{"formula": "single Bi atom inserted into an organosilicate glass network (SiCOH) with a 2:3 ratio of methyl groups to Si atoms", "case": "total charge +1, EF halfway between the band edges, sample mean over cells with the metal at each cell's lowest-energy site", "xc": "r2SCAN", "remark": "not checked against measurements; the glass is a bond-switching model", "solution energy (against bulk Bi) [eV]": 2.79, "solution energy (against a free Bi atom) [eV]": 0.51}
{"formula": "Ge–O bond cleavage in Ge(OH)₂F-OGe(OH)₃ (a cluster model of GeO₂) by F⁻ in aqueous solution", "case": "3 extra explicit H2O, [etchant] = 1 M, associative pathway", "xc": "r2SCAN-D4/SMD//B3LYP-D4", "remark": "this method missed its lab check", "Gibbs energy of the third intermediate relative to the separated reactants (adduct, 25 °C) [kJ/mol]": -10.2, "Gibbs energy of the fourth transition state relative to the separated reactants (Ge-O breaks, 25 °C) [kJ/mol]": -8.3, "Gibbs energy of the product complex relative to the separated reactants (25 °C) [kJ/mol]": -36.6}
{"formula": "amorphous InGaZnO₄ generated with a cooling rate of 270 K/ps", "case": "O atom (bonded to 3 In and 1 Zn; 2.96 Å from the defect) at an O vacancy holding one H (charge +1; as H on metal; the missing O was bonded to 1 In and 3 Zn; nearest metals Zn at 1.9 Å, Zn at 2.3 Å, In at 2.6 Å, Zn at 2.9 Å and Ga at 3.2 Å)", "xc": "LAK on r2SCAN geometries", "remark": "such values missed their lab check; a learned potential made the glass; includes a lasting rearrangement of the glass", "quadrupole coupling C_Q of ¹⁷O [MHz]": -1.84}
{"formula": "oxidative addition Fe(CO)₄(g) + H₂(g) → FeH₂(CO)₄(g)", "xc": "r2SCAN-D4//ωB97X-D3(BJ)", "remark": "the same calculation in ωB97M-V missed its lab check on activation energies", "transition-state enthalpy at 298 K (relative to the separated reactants, singlet path, step 2 of 2) [kJ/mol]": -71.3}